Calculations on In4AlGa3S2Se6 in P3m1 with revPBE+D3(BJ) (remark: doubtful: it includes the strain energy of another functional's geometry) yield an energy of mixing from In2Ga2SSe3 and In2Al2SSe3 in the P3m1 structure of -4.391 meV/atom. With B3LYP, we obtain for trigonal In4Al3GaS2Se6 in No. 156 (remark: doubtful: it includes the strain energy of another functional's geometry) an energy of mixing from In2Ga2SSe3 and In2Al2SSe3 in the P3m1 structure of -4.374 meV/atom.